Computed values

Within TASK on r²SCAN geometries, 4H-SiC (P63mc) doped with bismuth to 1.3×10²¹ cm⁻³ (2.78% of the carbon sites) (charge-neutral periodic doping, hexagonal site bonded to 4 silicon atoms, cell fixed to the undoped r2SCAN lattice, dopant site symmetry 3m, no spin-orbit interaction) (remark: not checked against measurements; another form is close in energy, and other methods may prefer it; the valence band edge is ill-defined) is found to have a calculated mean energy of the majority-spin Bi p level in the gap (above the valence band edge) of 0.31 eV, a calculated bottom of the majority-spin Bi p level in the gap (above the valence band edge) of -0.39 eV, a calculated top of the majority-spin Bi p level in the gap (above the valence band edge) of 0.99 eV, a filling of the majority-spin Bi p level in the gap of 100 % and a share on Bi of the majority-spin Bi p level in the gap of 30 %.